{"formula": "MgPd7Te2", "sg": "I4/mmm, tetragonal", "case": "V_Pd^{0} (8-fold site), 30-atom cell", "xc": "r²SCAN", "density of states within about 0.4 eV of the Fermi level [states/eV per atom]": 0.474}
{"formula": "Y5Sc3", "sg": "P4mm", "case": "neutral Y interstitial, 32-atom cell", "xc": "HSE12s", "density of states within about 0.4 eV of the Fermi level [states/eV per atom]": 1.366}
{"formula": "IrCuAl2", "sg": "Cmme, orthorhombic", "xc": "SOGGA11", "density of states within about 0.4 eV of the Fermi level [states/eV per atom]": 0.091}
{"formula": "SnGe", "sg": "Cm, monoclinic", "case": "Bi_Ge (site 4 of 4), 1 in 16", "xc": "optB88-vdW", "density of states within about 0.4 eV of the Fermi level [states/eV per atom]": 0.235}